{"formula": "wurtzite BeO", "sg": "P63mc, #186", "case": "hydrogen–fluorine complex (H_i–F_O), charge -2, Cs symmetry, local vibrational mode: the 2nd highest of 3", "xc": "r²SCAN", "deuterium isotopic shift Δν in the harmonic approximation (D substituted for the defect H) [cm-1]": -538.7, "ratio of harmonic wavenumbers before and after replacing the H atom in the defect with deuterium": 1.382}